{"compound": "La2Ni2In", "space_group": "P4/mbm", "method": "r2SCAN", "G [GPa]": 27, "Young's modulus [GPa]": 71}
{"compound": "PmSe", "space_group": "P63/mmc", "method": "r2SCAN+rVV10", "G [GPa]": 40, "Young's modulus [GPa]": 102}
{"compound": "ThNF", "space_group": "R-3m", "method": "r2SCAN", "G [GPa]": 67, "Young's modulus [GPa]": 174}
{"compound": "Nb2Ru3Cd", "space_group": "P-3m1", "method": "r2SCAN", "G [GPa]": 94, "Young's modulus [GPa]": 247}
{"compound": "TlPb", "space_group": "P4/mmm", "method": "r2SCAN", "G [GPa]": 5, "Young's modulus [GPa]": 16}
{"compound": "SrZn2As2", "space_group": "P-3m1", "method": "r2SCAN+rVV10", "G [GPa]": 39, "Young's modulus [GPa]": 97}
{"compound": "Rb3PdO2", "space_group": "Pnnm", "method": "r2SCAN", "G [GPa]": 11, "Young's modulus [GPa]": 28}
{"compound": "Cs2HfCl4F2", "space_group": "C2/m", "method": "r2SCAN+rVV10", "G [GPa]": 6, "Young's modulus [GPa]": 15}
{"compound": "YIr2P", "space_group": "I41/amd", "method": "PBEsol", "G [GPa]": 79, "Young's modulus [GPa]": 209}
{"compound": "AuTlSb", "space_group": "Pna21", "method": "r2SCAN", "G [GPa]": 17, "Young's modulus [GPa]": 47}
{"compound": "LuMgPb", "space_group": "I4/mmm", "method": "r2SCAN", "G [GPa]": 38, "Young's modulus [GPa]": 94}
{"compound": "Ni2PdSi4", "space_group": "C2/m", "method": "r2SCAN", "G [GPa]": 74, "Young's modulus [GPa]": 193}